Calculations on a neutral arsenic vacancy in Th3P4-type Th<sub>3</sub>As<sub>4</sub> (As-rich) with r2SCAN+rVV10 yield a defect formation energy of 3.2 eV.
Calculations on a neutral vanadium vacancy in Ca<sub>5</sub>V<sub>3</sub>O<sub>14</sub> (P6<sub>3</sub>/m, No. 176) (V-rich) with r2SCAN (remark: Another defect let the crystal relax to a form that is 4 meV per atom lower, so the crystal may be unstable, though in a metal so small a gain may come from the sampling of k-points) yield a defect formation energy of 12.8 eV.
With r2SCAN, we obtain for a neutral silicon vacancy in MnCo<sub>2</sub>Si (P4/mmm, No. 123) (Si-rich) (remark: ends as Co on Si's site beside a vacancy of Co) a defect formation energy of 3.2 eV.
With r2SCAN, we obtain for a neutral cobalt vacancy in Co<sub>7</sub>W (P-6m2, No. 187) (site 3k at 0.83 0.17 0.5, Co-rich) a defect formation energy of 1.8 eV.
With r2SCAN+rVV10, we obtain for a neutral zinc vacancy in ordered Hg<sub>0.25</sub>Zn<sub>0.75</sub>Se (Pmn2<sub>1</sub>, No. 31) (site 2a at 0 0.83 0.49, Zn-rich) a defect formation energy of 3.3 eV.
Calculations on a neutral Ti vacancy in ZrTiN2 (P4/mmm) (Ti-rich) with r2SCAN yield a defect formation energy of 2.0 eV.
With r2SCAN, we obtain for a neutral aluminum vacancy in Al<sub>12</sub>W (Im-3, No. 204) (Al-rich) a defect formation energy of 1.8 eV.
With r2SCAN+rVV10, we obtain for a neutral Se vacancy in BaSe3 (P-421m) (site 2c at 0 0.5 0.17, Se-rich) a defect formation energy of 0.9 eV.
With r2SCAN, we obtain for a neutral ruthenium vacancy in IrRu<sub>7</sub>O<sub>16</sub> (Immm, No. 71) (site 2a at 0 0 0, Ru-rich) a defect formation energy of 3.7 eV.
Calculations on a neutral O vacancy in Mg2Mo3O8 (P63mc) (site 2a at 0 0 0.05, O-rich) with r2SCAN+U (remark: may be in an excited spin state) yield a defect formation energy of 4.5 eV.
Calculations on a neutral Ir vacancy in thiospinel CuIr2S4 (Fd-3m) (Ir-rich) with r2SCAN yield a defect formation energy of 2.6 eV.
With r2SCAN, we obtain for a neutral germanium vacancy in Y<sub>2</sub>Ge<sub>5</sub> (Pmmn, No. 59) (site 2b at 0.25 0.75 0.0, Ge-rich) a defect formation energy of 1.0 eV.